Calculated properties

pristine ($\bar{1}$11) facet of m-ZrO$_{2}$, one impact of a neutral 25 eV Ar atom, along the normal, aimed 0.1 Å from the highest Zr atom, closest distance of the line 1.71 Å to O at the top and 0.10 Å to Zr 0.9 Å below the top, with the slab at 0 K, depths taken from the host's highest atom, positive beneath, negative above | r2SCAN molecular dynamics (remark: one trajectory, not a mean) | distance from the projectile to its nearest atom (at 1.2 fs) 3.91 Å | distance from the projectile to its nearest atom (at 7.1 fs) 3.34 Å | distance from the projectile to its nearest atom (at 13 fs) 2.80 Å | distance from the projectile to its nearest atom (at 18.9 fs) 2.34 Å | distance from the projectile to its nearest atom (at 24.9 fs) 1.86 Å | distance from the projectile to its nearest atom (at 30.2 fs) 1.60 Å
bare Ge(100), with buckled dimers (p(2×2)), one impact of a neutral 25 eV Ar atom, incident along the normal, aimed at a point 0.1 Å from the highest Ge atom, on a line that passes 0.10 Å from Ge at the top and 1.87 Å from Ge 1.6 Å below the top, slab at 0 K, depths below the host's highest atom, negative above it | r2SCAN molecular dynamics (remark: one trajectory, not a mean) | distance from the projectile to its nearest atom (at 1.2 fs) 3.87 Å | distance from the projectile to its nearest atom (at 7.1 fs) 3.22 Å | distance from the projectile to its nearest atom (at 13.1 fs) 2.58 Å | distance from the projectile to its nearest atom (at 19.2 fs) 1.95 Å | distance from the projectile to its nearest atom (at 26.6 fs) 1.49 Å | distance from the projectile to its nearest atom (at 31.3 fs) 1.67 Å
restructured form of amorphous SiO$_{2}$ with F, one impact of a neutral 25 eV Kr atom, θ = 0°, impact point 0.1 Å from the uppermost Si atom, impact parameter 0.89 Å to an F at +0.8 Å and 0.10 Å to an Si at −0.4 Å relative to the top, T$_{s}$ = 0 K, depth positive below the highest host atom, negative above | r2SCAN molecular dynamics (remark: one trajectory, not a mean; a learned potential made the glass) | distance from the projectile to its nearest atom (at 1.3 fs) 3.37 Å | distance from the projectile to its nearest atom (at 9.8 fs) 2.75 Å | distance from the projectile to its nearest atom (at 18.5 fs) 2.18 Å | distance from the projectile to its nearest atom (at 27.7 fs) 1.88 Å | distance from the projectile to its nearest atom (at 39.6 fs) 2.09 Å | distance from the projectile to its nearest atom (at 50.5 fs) 1.89 Å